Calculated properties

Calculations on the band of the bend of CH bonded to two C (mixed with the skeletal bend at C bonded to two C and Si; the 6th highest in wavenumber of 7 such; one mode per cell) at the reacting site after the step O-H* + SiPh(OMe)3 → O-SiPh(OMe)2* + MeOH on OH-terminated α-cristobalite SiO₂(101) with 4.9 single Si-OH groups per nm² (cell covering 1.6 square nanometres) with rev-vdW-DF2 (remark: not checked against measurements; the product may have lower forms) yield an IR intensity per cell from the dynamic dipole normal to the surface of 1.6 km/mol.
Calculations on an O atom (of a hydroxyl; neighbours Ga at 1.93 Å (which has 3 O), In at 2.09 Å (5 O), In at 2.62 Å (6 O); H at 1.012 Å; 1.01 Å from the defect) at interstitial H (charge -1; as a hydroxyl; nearest metals Ga at 2.5 Å, In at 2.6 Å, In at 2.8 Å, In at 2.8 Å and In at 3.1 Å) in low-density amorphous InGaZnO₄ (5.24 g/cm³) with HSE06 on r2SCAN geometries (remark: such values missed their lab check; a learned potential made the glass; metals trap two of the electrons, and in HSE06 such forms are almost never as stable as charge +1) yield a ¹⁷O quadrupolar coupling constant C_Q of 5.28 MHz and a quadrupolar asymmetry of 0.61.
With rev-vdW-DF2, we obtain for the reaction HCl* → Cl* + H* on Si-terminated tetragonal MoSi2(112) precovered with 4.8 Si per nm² (1.24 nm² of surface per periodic cell) (remark: this method missed its lab check on clean surfaces' barriers) an activation energy (E_a) relative to the adsorbed reactant state of 0.12 eV, an E_TS relative to the gas-phase reactant of -0.23 eV and a transition-state energy relative to that on the clean surface, both referenced to the gas phase of -0.17 eV.
Calculations on the gas-phase reaction SiH3(NHMe) → SiH2 + MeNH2 with CCSD(T)//PBE0-D3(BJ) (remark: not checked against measurements) yield a reaction enthalpy ΔH_r at T = 298 K of 271.3 kJ mol⁻¹.
Calculations on aluminum at the coincidence-lattice interface between the (001) faces of Cu and TiN (1 solute per 0.83 nm², 13:9 surface unit cell match, twist angle 33.7°, TiN strain 1.5% and 1.5%) with GGA-PBEsol (remark: the same calculation in r2SCAN missed its lab check; an idealized interface, with no sites tried inside the TiN) yield a ΔW_sep per solute atom (Rice-Wang), solute on the Cu fracture surface, negative for embrittlement of 0.10 eV.
Calculations on SiHMe3 adsorbed on fluorinated α-Al2O3(0001), with 15.3 bridging F per nm² (associative (non-dissociative) adsorption at 0.73 nm⁻²) with ωB97M-V//r2SCAN+rVV10 (remark: not checked against measurements) yield an energy of adsorption, negative when adsorption is favorable of -0.31 eV.
With r2SCAN+rVV10, we obtain for the reaction NH3 → NH2* + H* (dissociative adsorption) on Ru(0001), with a quarter layer of O in hcp hollows (2×2) (1.01 nm² cell) a ΔE_ZPE of the intrinsic activation barrier (adsorbed state → TS) of -0.14 eV, a change in the transition-state energy on including ZPE, versus separated reactants of -0.01 eV, a ZPE shift of the initial-state adsorption energy (before reaction) of 0.13 eV and a ZPE correction to the reaction energy, separated reactants → product of 0.06 eV.
With PBEsol on HSE06 geometries, we obtain for a N-on-O antisite defect (N_{O}) in sinoite (Si₂N₂O) (charge 0, spin 1/2, about Cs symmetry, nucleus: Si with 1 O at 1.62 Å and 3 N at 1.72 Å, 4.17 Å from the atom with the most spin, mean of 2 alike) a N↑ − N↓ in the atom's Voronoi cell of 0.004 electrons.